At the HSE06 level, MgSi₂H₂Br₂ (#166) shows a calculated band gap of 2.89 eV. According to HSE06, AuAlO2 (R-3m) has a magnetic moment of 0.00 μB/atom. According to Boltzmann equation in r²SCAN+rVV10, chalcopyrite In₀.₅Ga₀.₅P (#122) (temperature: 300) has a mean lattice thermal conductivity in r2SCAN with dispersion forces at 300 K of 40.9 W/(m K), a lattice thermal conductivity in its worst direction at 300 K by the Boltzmann equation in r2SCAN of 37.66 W/(m K), a ratio of the best direction's lattice thermal conductivity to the worst's at 300 K by the Boltzmann equation in r2SCAN of 1.13, a mean width of the phonons, as a share of their frequency, at 300 K by the Boltzmann equation in r2SCAN of 0.27 % and a share of the lattice thermal conductivity that is tunnelling between modes at 300 K by the Boltzmann equation in r2SCAN of 0.38 %. At the Eliashberg theory (on r²SCAN's linear response, with PBEsol's spin-orbit correction) level, BaWRe₂N₆ (#38) (spin-orbit: if heavy) shows a superconducting temperature by isotropic Eliashberg theory of 7.7 K, a superconducting temperature by anisotropic Eliashberg theory in r2SCAN, with any correction for spin-orbit coupling of 8.5 K, an electron-phonon coupling λ of 0.73, a logarithmic mean energy of the phonons that couple in r2SCAN, with any correction for spin-orbit coupling of 26.0 meV, a Sommerfeld coefficient γ in r2SCAN, with any correction for spin-orbit coupling of 22.37 mJ/(mol K²) and a London penetration depth without defects in r2SCAN, with any correction for spin-orbit coupling of 116 nm. At the r²SCAN+U, Reuss's bound at 300 K level, TiTaO4 (I41md) shows a Reuss bulk modulus at 300 K by r2SCAN+U of 220.2 GPa. According to HSE06, Mg₄Zn₅V₆O₂₄ (#82) has a calculated band gap of 4.68 eV. According to r²SCAN+D4, SbSe (#164) has a formation energy of -0.22 eV/atom. At the HSE06 with spin-orbit coupling where it matters, averaged at 300 K level, Ca₃PbS₄ (#139) (carriers: both) shows a mean hole mass in HSE06 of 0.18 mₑ. At the Boltzmann equation in r²SCAN level, Na2LiTaNb2O6 (P63/mmc) shows a share of the lattice thermal conductivity that is tunnelling between modes at 300 K by the Boltzmann equation in r2SCAN of 1.06 %, a mean width of the phonons, as a share of their frequency, in r2SCAN at 300 K of 1.2 % and a mean lattice thermal conductivity at 300 K by the Boltzmann equation in r2SCAN of 23.17 W/(m K). According to r²SCAN, In₁₆O₁₇ (#38) has a magnetic moment of 0.00 μB/atom. According to an optimally tuned hybrid with spin-orbit coupling, wolframite-type ScTaO₄ has a calculated band gap of 6.43 eV. According to r²SCAN, Mg3Sb2 (P-3m1) has a magnetic moment of 0.00 μB/atom.